How well do first-principles methods describe Be2Hf (P6/mmm)?

### Lattice constant a
| source | value | notes |
|---|---|---|
| DFT (r2SCAN) | 3.778 Å | calculated |
| measured | 3.787 Å | AlB2 type |

### Lattice constant c
| source | value | notes |
|---|---|---|
| DFT (r2SCAN) | 3.168 Å | calculated |
| measured | 3.159 Å | AlB2 type |
| measured | 3.168 Å | AlB2 type |

### Density
| source | value | notes |
|---|---|---|
| DFT (PBE) | 8.29 g/cm³ | calculated |
| DFT (PBEsol) | 8.48 g/cm³ | calculated |
| r²SCAN+rVV10 | 8.37 g/cm³ | calculated |
| DFT (r2SCAN) | 8.33 g/cm³ | calculated |
| measured | 8.322 g/cm³ | X-ray density |